DFT results

O vacancy decorated with 2 H atoms near the (001) interface of monoclinic HfO₂ on amorphous SiO₂, 2.0 Å from interface 1 on the amorphous SiO₂ side; TASK (remark: one site in one model; the passivant doesn't stay bonded at the defect; the same calculation in HSE06 missed its lab check); transition level above valence band of monoclinic HfO2 (+4/+2) 1.77 eV